Calculated properties

amorphous silicon oxycarbide with 9% C and no H (modelled as Si42C10O64), reaction Si-O + NH3 → Si-NH2 + H-O of one molecule with one Si-O bond, at one 1.66 Å bond picked as typical, with the attacked Si bonded to 3 O and 1 C, and the leaving O to 2 Si at an angle of 129° to the bond
functional: r2SCAN+rVV10
remark: the glass is a bond-switching model
zero-point energy (ZPE) contribution to the transition state energy, referenced to the isolated molecule and the empty glass: 0.09 eV
zero-point energy correction to the reaction energy (relative to the free gas and the empty glass): 0.10 eV

densified amorphous SiO2, reaction Si-O + HF → Si-F + H-O of one molecule with one Si-O bond, at one 1.63 Å bond picked as typical, with the attacked Si bonded to 4 O, and the leaving O to 2 Si at an angle of 131° to the bond
functional: r2SCAN+rVV10
remark: the glass is a bond-switching model; the highest of 2 saddles
zero-point energy (ZPE) contribution to the transition state energy, referenced to the isolated molecule and the empty glass: 0.00 eV

a-SiO2 with OH:Si = 1:6 (Si36O75H6 cell), reaction Si-O + HCl → Si-Cl + H-O of one molecule with one Si-O bond, for one representative 1.64 Å Si–O bond, attacked Si coordinated by 4 O, leaving O by 2 Si, Si–O–Si angle 132°
functional: r2SCAN+rVV10
remark: the glass is a bond-switching model; the highest of 2 saddles; includes a lasting rearrangement of the glass
zero-point energy (ZPE) contribution to the transition state energy, referenced to the isolated molecule and the empty glass: 0.00 eV

amorphous Al2O3 with 7.2 OH per 100 Å² of surface, reaction C5H7O2* + H2 → Hacac + H* at a full inhibitor layer of acetylacetone (enol) (bound by Hacac + OH* → C5H7O2* + H2O; 3.6 per nm²), lateral cell area: 1.11 nm²
functional: r2SCAN+rVV10
remark: one patch of a glass that a learned potential made; the slab has a lower form
ZPE correction to the transition-state energy, relative to the separated reactants: 0.21 eV

hydrogenated amorphous silicon (a-Si:H) containing 10% hydrogen (H12Si108 supercell), reaction Si-H + HF → Si-F + H2 of one molecule with one Si-H bond, at one 1.49 Å bond picked for a low transition state, with the attacked Si bonded to H at 1.49, H at 1.49, Si at 2.30 and Si at 2.30 Å, and the leaving H to Si at 1.49 Å, the 2nd of 2 such
functional: r2SCAN+rVV10
remark: a learned potential made the glass; other bonds change too; some cells of the glass have a lower form; the highest of 2 saddles
zero-point energy (ZPE) contribution to the transition state energy, referenced to the isolated molecule and the empty glass: -0.03 eV

(2×1)-reconstructed Si(100) carrying one H on every dimer atom, etch step Cl(g) → Cl (on its neighbour Si), with none of the surface's bonds parted (the first reaction of Cl• near the Si-Si back bond of (*Si)2SiCl2; once the site has reacted with 1 HCl), lateral cell area of 1.18 nm²
functional: r2SCAN+rVV10
remark: its electronic state is in doubt; the etchant has already bound at the start; the saddle may be that of another motion; without the halogen atom's spin-orbit coupling
ZPE correction to the transition-state energy (vs. separated reactants): 0.01 eV

ScF3(100) at its fivefold site, ligand transfer F* + BCl3 → Cl* + BFCl2, which hands Cl to a top Sc atom (originally bonded to 5 F), lateral cell area of 1.62 nm²
functional: r2SCAN+rVV10
remark: the saddle covers only a later part of the step
ZPE correction to the transition-state energy (vs. separated reactants): 0.03 eV

Zr2Al2O7 (amorphous), reaction Al-O + NH3 → Al-NH2 + H-O of one molecule with one Al-O bond, for cleavage of one 1.79 Å bond chosen for its low final-state energy, with attack on Al bound to 4 O and the leaving O bridging 2 Al and 1 Zr at 112° and 135° to the cleaved bond
functional: r2SCAN+rVV10
remark: a learned potential made the glass; other bonds change too; rough, as the saddle's unstable mode wasn't resolved; the attacked bond doesn't fully break
zero-point energy (ZPE) contribution to the transition state energy, referenced to the isolated molecule and the empty glass: 0.06 eV

Si2N2O (amorphous), reaction Si-O + HBr → Si-Br + H-O of one molecule with one Si-O bond, at a typical Si–O–Si linkage of 126°, breaking bond 1.64 Å, target Si bonded to 1 O and 3 N, leaving O to 2 Si
functional: r2SCAN+rVV10
remark: a learned potential made the glass; the highest of 2 saddles; rough, as the saddle's unstable mode wasn't resolved
zero-point energy (ZPE) contribution to the transition state energy, referenced to the isolated molecule and the empty glass: 0.13 eV

hydrogenated amorphous silicon nitride (SiN:H) with 20% H (modelled as Si44N62H26), reaction Si-N + H2 → Si-H + H-N of one molecule with one Si-N bond, at one 1.71 Å bond picked as typical, with the attacked Si bonded to 4 N, and the leaving N to 3 Si at angles of 111° and 131° to the bond
functional: r2SCAN+rVV10
remark: the glass is a bond-switching model; other bonds change too; the highest of 2 saddles; the attacked bond doesn't fully break
zero-point energy (ZPE) contribution to the transition state energy, referenced to the isolated molecule and the empty glass: 0.17 eV

SiBCN glass (H atomic fraction 8%, model stoichiometry Si28B24N54C8H10), reaction Si-C + H2O → Si-OH + H-C of one molecule with one Si-C bond, one site picked for a low-lying TS, d(Si–C) = 1.93 Å, attacked Si bound to 3 N + 1 C, leaving C to 2 B + 2 Si, ∠Si–C–X = 95°, 112°, 129°
functional: r2SCAN+rVV10
remark: the glass is a bond-switching model; other bonds change too; this glass's gap and easiest reactions may be those of defects; a higher saddle may lie on the way
zero-point energy (ZPE) contribution to the transition state energy, referenced to the isolated molecule and the empty glass: 0.13 eV

Al2SiO5 (amorphous), reaction Al-O + HF → Al-F + H-O of one molecule with one Al-O bond, one representative scissile bond (1.8 Å), attacked Al centre bound to 4 O, leaving-group O bound to 1 Si and 2 Al at 92° and 138° to the scissile bond
functional: r2SCAN+rVV10
remark: a learned potential made the glass; other bonds change too; rough, as the saddle's unstable mode wasn't resolved
zero-point energy (ZPE) contribution to the transition state energy, referenced to the isolated molecule and the empty glass: 0.03 eV

Si32C16O48H32 model of organosilicate glass (SiCOH) in which one bridge in four is CH2, reaction Si-C + H2 → Si-H + H-C of one molecule with one Si-C bond, for one representative 1.88 Å Si–C bond, attacked Si coordinated by 2 O and 2 C, leaving C by 2 H and 2 Si, at 107°, 108° and 118° to the breaking bond
functional: r2SCAN+rVV10
remark: the glass is a bond-switching model; other bonds change too
zero-point energy (ZPE) contribution to the transition state energy, referenced to the isolated molecule and the empty glass: 0.13 eV

clean silicon (001) surface with a 2×1 reconstruction, reaction BH3(g) → BH2* + H* (dissociative adsorption; BH2 goes to the As atom and H to the Si atom) at the two atoms of one dimer (bare Si and bare As), 2.36 nm² slab cell
functional: r2SCAN+rVV10
remark: the saddle may be that of another motion
ZPE correction to the transition state energy, referenced to the separated reactants: 0.06 eV

bare W(110) surface, reaction C7H5O* + H2O → benzaldehyde + OH* at a full inhibitor layer of benzaldehyde (bound by benzaldehyde → C7H5O* + ½ H2; 2.0 per nm²), lateral cell area: 1.48 nm²
functional: r2SCAN+rVV10
ZPE correction to the transition-state energy, relative to the separated reactants: -0.05 eV

hydrogenated amorphous SiCN with 39 atomic percent hydrogen (simulated as Si36N22C28H54), reaction Si-N + CH3OH → Si-OCH3 + H-N of one molecule with one Si-N bond, single site selected for low TS energy: bond length 1.77 Å, attacked Si bound to 2 N and 2 C, leaving N bound to 1 H and 2 Si at 116° and 118° to the breaking bond
functional: r2SCAN+rVV10
remark: the glass is a bond-switching model; the attacked bond doesn't fully break
zero-point energy (ZPE) contribution to the transition state energy, referenced to the isolated molecule and the empty glass: -0.03 eV
zero-point energy correction to the reaction energy (relative to the free gas and the empty glass): 0.10 eV

In2O3(111) (bixbyite, Ia-3, fluorinated surface, 10.1 F/nm²), etch step *InF4 + *O + HF(g) + HF(g) → *InF4-F + *O-H + HF(g) (HF splitting its H-F bond over InF4 and O, with a second HF as the proton's relay), lateral cell area of 1.78 nm²
functional: r2SCAN+rVV10
remark: the saddle covers only a later part of the step; the saddle may be that of another motion; the surface has many forms, and lower ones may exist
ZPE correction to the transition-state energy (vs. separated reactants): 0.18 eV

Y2Si2O7 (amorphous), reaction Si-O + H2O → Si-OH + H-O of one molecule with one Si-O bond, for cleavage of an individual 1.57 Å Si–O bond chosen for a low-lying transition state, target Si bearing 4 O, departing O shared by 1 Si and 1 Y, bridging angle 139°
functional: r2SCAN+rVV10
remark: a learned potential made the glass; other bonds change too; the highest of 2 saddles; rough, as the saddle's unstable mode wasn't resolved; the attacked bond doesn't fully break; includes a lasting rearrangement of the glass; a higher saddle may lie on the way
zero-point energy (ZPE) contribution to the transition state energy, referenced to the isolated molecule and the empty glass: 0.09 eV

amorphous InGaZnO4, reaction In-O + H2O → In-OH + H-O of one molecule with one In-O bond, at one 2.12 Å bond picked for a low transition state, with the attacked In bonded to 6 O, and the leaving O to 1 Zn and 2 In at angles of 116° and 138° to the bond
functional: r2SCAN+rVV10
remark: a learned potential made the glass; other bonds change too; the attacked bond doesn't fully break
zero-point energy (ZPE) contribution to the transition state energy, referenced to the isolated molecule and the empty glass: 0.01 eV
zero-point energy correction to the reaction energy (relative to the free gas and the empty glass): 0.12 eV

borophosphosilicate glass (Si28B6P4O75, B:P:Si = 3:2:14), reaction B-O + HF → B-F + H-O of one molecule with one B-O bond, for one 1.36 Å bond taken as typical, with O (linking 1 B and 1 Si at 127°) displaced from the attacked B (3-fold coordinated by O)
functional: r2SCAN+rVV10
remark: the glass is a bond-switching model; the attacked bond doesn't fully break
zero-point energy (ZPE) contribution to the transition state energy, referenced to the isolated molecule and the empty glass: -0.02 eV
zero-point energy correction to the reaction energy (relative to the free gas and the empty glass): 0.10 eV

Si4O5N2 (amorphous), reaction Si-N + HF → Si-F + H-N of one molecule with one Si-N bond, breaking one 1.62 Å bond, chosen for its low saddle-point energy, between an attacked Si with 4 N ligands and a leaving N linking 2 Si at an angle of 142°
functional: r2SCAN+rVV10
remark: a learned potential made the glass; the attacked bond doesn't fully break
zero-point energy (ZPE) contribution to the transition state energy, referenced to the isolated molecule and the empty glass: -0.02 eV
zero-point energy correction to the reaction energy (relative to the free gas and the empty glass): 0.13 eV

Si3N4 (amorphous), reaction Si-N + H2S → Si-SH + H-N of one molecule with one Si-N bond, for one representative 1.65 Å Si–N bond, attacked Si coordinated by 4 N, leaving N by 2 Si, Si–N–Si angle 129°
functional: r2SCAN+rVV10
remark: a learned potential made the glass; other bonds change too; the highest of 2 saddles; the attacked bond doesn't fully break; the search may have missed a lower form
zero-point energy (ZPE) contribution to the transition state energy, referenced to the isolated molecule and the empty glass: 0.15 eV

bare (-111) surface of monoclinic HfO2, reaction Hf(NEtMe)4 → Hf(NEtMe)3* + NEtMe* (dissociative adsorption), 1.31 nm² slab cell
functional: r2SCAN+rVV10
remark: crowded by its periodic images; the saddle covers only a later part of the step
ZPE correction to the transition state energy, referenced to the separated reactants: 0.01 eV

amorphous TiO2 with 4.1 OH per nm², reaction C5H7O2* + H2 → Hacac + H* at a full inhibitor layer of acetylacetone (enol) (bound by Hacac + OH* → C5H7O2* + H2O; 2.0 per nm²), 1.46 nm² cell
functional: r2SCAN+rVV10
remark: one patch of a glass that a learned potential made
ZPE correction to the transition-state energy, relative to the separated reactants: 0.11 eV